Simulation summary

Formula & Symmetry & System & Method & Remark & Result \\
\hline
rock-salt ZrN & - & - & PW91 & - & N(E) within ~0.2 eV of E$_F$ 0.332 states/eV per atom; avg. Fermi velocity v$_F$ 10.21 10⁵ m/s \\
Sn & Cmce & (001) surface, 6.5 Å film & DFT (PBEsol) & doubtful & N(E) within ~0.2 eV of E$_F$ 0.563 states/eV per atom \\